Simulation summary

| Crystal | Space group | Case | Theory | Result |
|---|---|---|---|---|
| SnPb2SiGe4 | Amm2, orthorhombic | - | DFT (LDA) | electronic density of states near the Fermi level (within about 0.4 eV) 0.154 states/eV per atom |
| AgTaS3 | Cmcm, orthorhombic | neutral Ta_Ag defect, supercell size: 30 atoms | DFT-PBEsol | electronic density of states near the Fermi level (within about 0.4 eV) 0.264 states/eV per atom |
| Sn2Si4C5Ge | Pm, monoclinic | Al_Sn defect (4-fold site), 1 out of 4 | DFT-r2SCAN | electronic density of states near the Fermi level (within about 0.4 eV) 0.072 states/eV per atom |
| Nb2W2Mo | Cm | Zr substituting for Nb (8-fold site), 25% Zr | DFT (LDA) | electronic density of states near the Fermi level (within about 0.4 eV) 0.706 states/eV per atom |
| InGaPSb | R3m, rhombohedral | Cd_Ga defect, 1 out of 7 | DFT-PBE | electronic density of states near the Fermi level (within about 0.4 eV) 0.153 states/eV per atom |
| α-Fe | - | Ag_Fe defect, 1 out of 32 | DFT-PBE | electronic density of states near the Fermi level (within about 0.4 eV) 0.964 states/eV per atom; spin polarisation near the Fermi level 11.72 %; largest on-site spin moment 2.323 μB |
| LiRuIn2 | Fm-3m, cubic | neutral V_Ru defect, supercell size: 32 atoms | DFT-PBEsol | electronic density of states near the Fermi level (within about 0.4 eV) 0.439 states/eV per atom |
| fluorite-type Al2Cu | - | neutral V_Cu defect, supercell size: 24 atoms | DFT-PBEsol | electronic density of states near the Fermi level (within about 0.4 eV) 0.299 states/eV per atom |
| SrCuP | P6_3/mmc, hexagonal | Zn_Cu defect, 1 out of 8 | PW91 | electronic density of states near the Fermi level (within about 0.4 eV) 0.221 states/eV per atom |
| Mg2AgZn | Fm-3m, cubic | - | DFT-r2SCAN | electronic density of states near the Fermi level (within about 0.4 eV) 0.248 states/eV per atom |
| B27-TiB | - | neutral V_Ti defect, supercell size: 32 atoms | DFT-r2SCAN | electronic density of states near the Fermi level (within about 0.4 eV) 0.540 states/eV per atom |
| TiMoN2 | P-6 | In substituting for Mo (site 1 of 3), 1 in 9 | DFT-r2SCAN | electronic density of states near the Fermi level (within about 0.4 eV) 0.202 states/eV per atom |